Computed values

HSE06 run on alpha-aluminium oxide, Al-site Si adjacent to Al-site C, most stable configuration of each charge state (remark: not checked against measurements) finished: (+/0) thermodynamic transition level above the valence band edge = 4.74 eV, pressure derivative of the (+1/0) level position above the valence-band maximum = 6 meV/GPa, d(EC − ET)/dp, +1/0 level = 45 meV/GPa
r²SCAN+rVV10 run on vanadium on Mo's site beside O on Se's site in free-standing monolayer 2H-MoSe2 (remark: such values missed their lab check) finished: (+/0) thermodynamic transition level above the valence band edge = -0.29 eV, (+/0) thermodynamic transition level below the conduction band edge = 1.86 eV, (+1/0) charge transition level relative to the vacuum level = -5.87 eV, (0/-) thermodynamic transition level above the valence band edge = 0.60 eV, (0/-) thermodynamic transition level below the conduction band edge = 0.97 eV, (0/-1) charge transition level relative to the vacuum level = -4.98 eV
DD-r²SCAN run on ferroelectric orthorhombic hafnium dioxide, H interstitial adjacent to Hf-site La, most stable configuration of each charge state (remark: not checked against measurements) finished: (0/2-) thermodynamic transition level above the valence band edge = 4.32 eV, pressure derivative of the (0/-2) level position above the valence-band maximum = 5 meV/GPa, d(EC − ET)/dp, 0/-2 level = 6 meV/GPa
DD-r²SCAN run on α-quartz silicon(IV) oxide in P3_221, #154, O-site N adjacent to Si-site Hf, most stable configuration of each charge state (remark: its two charges lie on unlike sites or axes; not checked against measurements) finished: (2+/+) thermodynamic transition level above the valence band edge = 2.69 eV
DD-RSH-CAM + a hydrogenic model with r²SCAN's band mass run on α-bismuth triselenide, Bi-site Si (remark: spin-orbit coupling matters here, and is left out; this method missed its lab check) finished: (+/0) thermodynamic transition level above the valence band edge = 0.75 eV, (+/0) thermodynamic transition level below the conduction band edge = 0.00 eV
r²SCAN+rVV10 run on Al_ads on free-standing monolayer puckered SnSe (remark: such values missed their lab check) finished: (2+/+) thermodynamic transition level above the valence band edge = -0.26 eV, (2+/+) thermodynamic transition level below the conduction band edge = 1.64 eV, (+2/+1) charge transition level relative to the vacuum level = -4.91 eV, (+/-) thermodynamic transition level above the valence band edge = 1.10 eV, (+/-) thermodynamic transition level below the conduction band edge = 0.29 eV, (+1/-1) charge transition level relative to the vacuum level = -3.55 eV
DD-RSH-CAM run on zinc-blende CdTe in F-43m, Bi on Te's site (remark: spin-orbit coupling matters here, and is left out; this method missed its lab check) finished: (+/0) thermodynamic transition level above the valence band edge = 0.31 eV, (+/0) thermodynamic transition level below the conduction band edge = 1.66 eV, (0/-) thermodynamic transition level above the valence band edge = 0.78 eV, (0/-) thermodynamic transition level below the conduction band edge = 1.18 eV; vs observed: CdTe (F-43m): defect level above the valence band 0.3 eV (single crystal, for Bi, acceptor, presumed Bi on Te site)
r2SCAN run on α-quartz germanium oxide, O-site N adjacent to O-site N, most stable configuration of each charge state (remark: the pair may not be bound; its two charges lie on unlike sites or axes; not checked against measurements) finished: (0/2-) thermodynamic transition level above the valence band edge = 3.33 eV, pressure derivative of the (0/-2) level position above the valence-band maximum = 66 meV/GPa, d(EC − ET)/dp, 0/-2 level = -24 meV/GPa
r2SCAN run on cubic boron nitride, N-on-B antisite, spin state with total moment 1 μB for defect charge +1 and 0 μB for defect charge 0 (remark: this method missed its lab check) finished: (+/0) thermodynamic transition level above the valence band edge = 2.35 eV, (+/0) thermodynamic transition level below the conduction band edge = 2.65 eV
HSE06 run on β-trisilicon tetranitride, N vacancy defect adjacent to Si-site B, at the N site with 3 Si neighbors (average distance 1.73 Å), spin moment 1 μB in the +1 charge state and 0 μB in the 0 charge state (remark: one charge is never the lowest (negative U)) finished: (+/0) thermodynamic transition level above the valence band edge = 0.74 eV, (+/0) thermodynamic transition level below the conduction band edge = 5.02 eV
r²SCAN with HSE06 band edges run on tetragonal perovskite lead titanium oxide, Pb-site Pt (remark: spin-orbit coupling matters here, and is left out; less sure for a partly filled d or f shell; a charge may not be stable; the host's gap is unsure) finished: (2+/+) thermodynamic transition level above the valence band edge = 0.17 eV, (2+/+) thermodynamic transition level below the conduction band edge = 2.89 eV, (+/0) thermodynamic transition level above the valence band edge = 0.27 eV, (+/0) thermodynamic transition level below the conduction band edge = 2.79 eV
DD-RSH-CAM + a hydrogenic model with r²SCAN's band mass run on wurtzite cadmium(II) selenide, K interstitial (remark: a lower state may be missing; spin-orbit coupling matters here, and is left out; this method missed its lab check) finished: (+/0) thermodynamic transition level above the valence band edge = 2.09 eV, (+/0) thermodynamic transition level below the conduction band edge = 0.02 eV